We ran revPBE on Sb(Te) in ordered Cd0.75Zn0.25Se0.75Te0.25 (P3m1) (sublattice concentration 1/4) (remark: doubtful: the moment doesn't fit the electron count, so bands are partly filled on this k-mesh) and found that its net spin magnetization integrated over the cell is 0.556 μB and its maximum local spin moment is 0.227 μB. We ran HSE03 on WMo2Si6 (C222) and found that its calculated largest gap near EF is 0.275 eV and its calculated energy of the lowest unoccupied state relative to the highest occupied state is 0.275 eV. We ran DFT-PBEsol on SnSi2Ge3 (P3m1) and found that its mean atomic volume is 23.6 Å³ per atom. When tetragonal WO3(100) surface (P4/ncc) (13.2-Å-thick slab) is calculated with DFT-PBEsol, the E_surf is 0.97 J m⁻².